Computed values

compound; space group; system; method; density of states N(E) averaged over approximately EF ± 0.4 eV [states/eV per atom]; energy difference ΔE with respect to the unstrained lattice [meV per atom]; mean in-plane stress σ∥ (positive = tensile) [GPa]
tetragonal MgCu4P2; P42/mnm; ε_biax = -1.6% in the (001) plane; r2SCAN meta-GGA; 0.131; 3.731; -2.969